Computed values

When PbO2 (β, P42/mnm) at ambient pressure is measured, the optical gap is 1.7 eV. According to r²SCAN0, α-PbO₂ [Pbcn] (at a pressure of 8 GPa) has a calculated band gap Eg of 1.42 eV.
In experiments on unstrained Cu3N (Pm-3m), the band gap is 1.75 eV. According to HSE06 hybrid DFT, anti-ReO3 Cu₃N ((110)-plane biaxial strain: -1.6%) has a calculated band gap Eg of 0.74 eV.
According to rev-vdW-DF2, GeCl₂Br₂ [C2/c] (at a pressure of 3 GPa) has a calculated band gap Eg of 2.67 eV.
According to HSE06 hybrid DFT, TiSe [Pnma] has a calculated band gap Eg of 0.00 eV.
At the GLLB-SC level, Cd4SeTeS2 [Amm2] (+1.6% biaxial strain in the (100) plane, other dimensions held) shows a calculated band gap Eg of 0.88 eV.
According to r²SCAN+rVV10, MnTe2 [R-3m] (-2.4% biaxial strain in the (0001) plane) has a calculated band gap Eg of 0.00 eV.
According to DFT (PBEsol), Cu₂HgSnS₃Se [Cm] has a calculated band gap Eg of 0.00 eV.
At the HSE06+D3(BJ) level, NbHf₂Te₃SSe₂ [Cm] shows a calculated band gap Eg of 0.00 eV.
According to WC, Hf₂TaW₆ [C2/m] has a calculated band gap Eg of 0.00 eV.
According to HSE06+D3(BJ), Hf2NbTe6 [P-31m] (P-31m order with 33% unlike pairs) has a calculated band gap Eg of 0.00 eV.
As measured, CdSnO3 (ilmenite, R-3) at ambient pressure has a band gap of 3.07 eV. According to HSE06 hybrid DFT, CdSnO₃ [R-3] (at a pressure of 10 GPa) has a calculated band gap Eg of 3.12 eV.
At the HSE06 hybrid DFT level, ordered Cs₀.₅Na₀.₅BiTi₂O₆ [Amm2] shows a calculated band gap Eg of 4.21 eV.